Simulation summary

* FeS (iron(II) sulfide), two-dimensional crystal: PBEsol electronic density of states near the Fermi level (within about 0.2 eV) 0.495 states/eV per atom
* orthorhombic ordered Ta0.2Nb0.8N (space group Amm2), biaxially strained by +2.25% in the (001) plane: r²SCAN electronic density of states near the Fermi level (within about 0.2 eV) 0.053 states/eV per atom, direction-averaged in-plane stress σ_ip (positive for tension) 15.87 GPa
* rhombohedral ordered In0.5Ga0.5Te (space group R-3m): PBE electronic density of states near the Fermi level (within about 0.2 eV) 0.421 states/eV per atom, Fermi velocity averaged over the Fermi surface 9.222 10⁵ m/s
* stannite-type copper manganese tin selenide, [001]–[100] shear strain: +1.8%: PBE electronic density of states near the Fermi level (within about 0.2 eV) 0.191 states/eV per atom, degree of spin polarisation around E_F 8.76 %, largest on-site spin moment 4.572 μ_B
* hexagonal AsBrCd2 (space group P-6m2): r²SCAN electronic density of states near the Fermi level (within about 0.2 eV) 0.184 states/eV per atom, Fermi velocity averaged over the Fermi surface 4.050 10⁵ m/s
* hexagonal ordered Pd2Ge0.5Si0.5 (space group P-6m2): PBEsol electronic density of states near the Fermi level (within about 0.2 eV) 0.472 states/eV per atom
* orthorhombic MoN3TaW (space group Amm2): revTPSS electronic density of states near the Fermi level (within about 0.2 eV) 0.461 states/eV per atom
* SrYIr4C4 (space group F222): rSCAN electronic density of states near the Fermi level (within about 0.2 eV) 0.421 states/eV per atom
* ZnInGe (space group F-43m): revPBE electronic density of states near the Fermi level (within about 0.2 eV) 0.505 states/eV per atom, Fermi velocity averaged over the Fermi surface 9.278 10⁵ m/s
* tetragonal InPb4Te5 (space group I4/mmm): PBE (remark: doubtful: the k-mesh, or the interpolation on it, may be too coarse) electronic density of states near the Fermi level (within about 0.2 eV) 0.165 states/eV per atom
* rhombohedral IrMo (space group R-3m): r2SCAN+rVV10 electronic density of states near the Fermi level (within about 0.2 eV) 0.745 states/eV per atom, Fermi velocity averaged over the Fermi surface 6.671 10⁵ m/s
* orthorhombic ordered Hf0.8Ti0.2C (space group Immm): LDA electronic density of states near the Fermi level (within about 0.2 eV) 0.145 states/eV per atom
* tetragonal CaCdO2 (space group P4/mmm): PBEsol electronic density of states near the Fermi level (within about 0.2 eV) 0.097 states/eV per atom, C11 255.4 GPa, C12 162.4 GPa, C13 3.03 GPa, C33 151.9 GPa, C44 -4.14 GPa
* orthorhombic InBi (indium bismuthide) (space group Immm), +0.5% uniaxial strain parallel to [100]: PBE+D3 electronic density of states near the Fermi level (within about 0.2 eV) 0.433 states/eV per atom, Fermi velocity averaged over the Fermi surface 11.60 10⁵ m/s
* cubic AlNb6Sb (space group Pm-3): LAK electronic density of states near the Fermi level (within about 0.2 eV) 1.386 states/eV per atom
* orthorhombic NiAl3 (nickel trialuminide) (space group Imm2), in the unit cell of TiAl3: PBE electronic density of states near the Fermi level (within about 0.2 eV) 0.537 states/eV per atom, Fermi velocity averaged over the Fermi surface 6.811 10⁵ m/s, Drude plasma energy ħω_p averaged over directions 7.319 eV, direction-averaged ρλ 7.726 10⁻¹⁶ Ω m²
* rhombohedral ReSTe (space group R3m), biaxially strained by -1% in the (0001) plane: PBE+D3(BJ) electronic density of states near the Fermi level (within about 0.2 eV) 0.745 states/eV per atom, Fermi velocity averaged over the Fermi surface 3.223 10⁵ m/s, E(ε) − E(0) 1.889 meV/atom, direction-averaged in-plane stress σ_ip (positive for tension) -1.389 GPa
* trigonal NbS2Te2W (space group P3m1): r²SCAN electronic density of states near the Fermi level (within about 0.2 eV) 0.608 states/eV per atom
* hexagonal Au3C3Ga2In (space group P-62m), in the unit cell of Tl3InGa2C3: PBE (remark: doubtful) electronic density of states near the Fermi level (within about 0.2 eV) 0.369 states/eV per atom
* hexagonal MnSb (manganese antimonide) (space group P63/mmc): r²SCAN electronic density of states near the Fermi level (within about 0.2 eV) 0.426 states/eV per atom, Fermi velocity averaged over the Fermi surface 5.938 10⁵ m/s, degree of spin polarisation around E_F 13.30 %, largest on-site spin moment 3.467 μ_B; vs experimental value: ordered moment 3.3 μB (powder, for Mn, 293 K, form factor extrapolated to H = 0, neutron diffraction)
* Mg2AgCd (space group Fm-3m): r²SCAN electronic density of states near the Fermi level (within about 0.2 eV) 0.254 states/eV per atom, Fermi velocity averaged over the Fermi surface 13.28 10⁵ m/s
* orthorhombic NiPdPt2 (space group Pmmm): LDA electronic density of states near the Fermi level (within about 0.2 eV) 1.834 states/eV per atom, Fermi velocity averaged over the Fermi surface 2.678 10⁵ m/s, degree of spin polarisation around E_F -6.73 %, largest on-site spin moment 0.148 μ_B
* hexagonal ReS2Se2W (space group P-6m2), biaxially strained by +1.6% in the (11-20) plane: PBE+D3(BJ) electronic density of states near the Fermi level (within about 0.2 eV) 0.394 states/eV per atom, E(ε) − E(0) 3.736 meV/atom, direction-averaged in-plane stress σ_ip (positive for tension) 2.160 GPa
* Sb (space group Pm-3m), at 3 GPa: PBE (remark: doubtful) electronic density of states near the Fermi level (within about 0.2 eV) 0.471 states/eV per atom
* NbWTe4 (space group P-6m2), -2% biaxial strain in the (0001) plane: PBEsol electronic density of states near the Fermi level (within about 0.2 eV) 0.670 states/eV per atom
* rhombohedral Al2CuIrSc4 (space group R-3m): PBE electronic density of states near the Fermi level (within about 0.2 eV) 0.601 states/eV per atom
* tetragonal Ag3In4 (space group I4/mmm), -1.5% uniaxial strain parallel to [001]: r²SCAN electronic density of states near the Fermi level (within about 0.2 eV) 0.322 states/eV per atom, E(ε) − E(0) 0.667 meV/atom, axial stress under uniaxial loading (tensile positive) -0.467 GPa
* hexagonal AuZn (space group P63/mmc), in the unit cell of AuSn: PBEsol electronic density of states near the Fermi level (within about 0.2 eV) 0.251 states/eV per atom
* TaNbC2 (space group P-3m1): revTPSS electronic density of states near the Fermi level (within about 0.2 eV) 0.465 states/eV per atom, Fermi velocity averaged over the Fermi surface 4.219 10⁵ m/s
* La2Au2SnAs (space group P-6m2), -3% biaxial strain in the (0001) plane: PBEsol electronic density of states near the Fermi level (within about 0.2 eV) 0.949 states/eV per atom
* MoGaAs (space group I4mm): PBEsol electronic density of states near the Fermi level (within about 0.2 eV) 0.226 states/eV per atom, Fermi velocity averaged over the Fermi surface 3.596 10⁵ m/s
* hexagonal Cu2La (space group P6/mmm): r²SCAN electronic density of states near the Fermi level (within about 0.2 eV) 0.596 states/eV per atom, Fermi velocity averaged over the Fermi surface 5.616 10⁵ m/s